Within r²SCAN, tetragonal DyGe2Ni2 (I4/mmm, no. 139) is found to have a volume of 16 Å³/atom.